Formula & Symmetry & System & Method & DFT-RPBE total energy minus that of the lower structure reported for this attempt [meV per atom] \\
\hline
rutile niobium(IV) oxide & - & compare: structure & RPBE against the same structure & 35 \\
TcAl2 & I4/mmm & compare: structure & RPBE against the same structure & 62 \\
calcium tetrahydroborate & P3121 & compare: structure & RPBE against the same structure & -6 \\
FeLiSi2O6 & P21 & compare: structure & RPBE against the same structure & 57 \\
Ca2PtAu & Fm-3m & compare: structure & RPBE against the same structure & 38 \\
calcium metatantalate & Pmc21 & compare: structure & RPBE against the same structure & 20 \\
1T-MnO2 & P-3m1 & compare: structure & RPBE against the same structure & -24 \\
β-Rh2As & - & compare: structure & RPBE against the same structure & 87 \\